Simulation summary

Task: estimate the r2SCAN ΔSCF on r2SCAN+rVV10 geometries result for a surface Ru atom (bonded to 9 Ru, and to Cl of the adsorbate; 1.2 Å below the adsorbate-free surface's top heavy atom; one of 4 alike) beside reacted BCl3 (split into BCl2 (on O and Ru) and Cl (on Ru)) on Ru(0001) slab with an ordered (2×2) overlayer of O adatoms in threefold hcp positions (¼ monolayer) (surface coverage 0.99 nm⁻²) (remark: its lab check passed, but had no case like this; other products may be lower).
Answer: E$_B$(Ru 3d5/2) (E$_F$ = 0, calibrated to one experimental line) 279.68 eV, Ru 3d5/2 core-level shift with respect to the substrate line -0.32 eV, initial-state contribution to the Ru 3d5/2 core-level shift relative to the substrate peak -0.29 eV and screening component of the substrate-referenced ruthenium 3d5/2 binding-energy shift -0.03 eV